Calculated properties

We ran DFT-HSE06 on N on O's site next to N on O's site in InGaZnO4 (space group P2/m) (Ga and Zn ordered in rows, charge +3, spin 1/2, on the O site with 2 Ga and 2 Zn at a mean 1.99 Å and the O site with 1 Ga and 3 In at a mean 2.15 Å, about Cs symmetry, nucleus: Ga with 3 O at 1.80 to 1.83 Å and 1 N at 1.98 Å, 2.47 Å from the atom with the most spin) (remark: the isotropic part lacks core polarization) and found that its A_iso(⁶⁹Ga) is 296 MHz and its dipolar hyperfine coupling T(⁶⁹Ga) (A∥ = A_iso + 2T) is 26.8 MHz.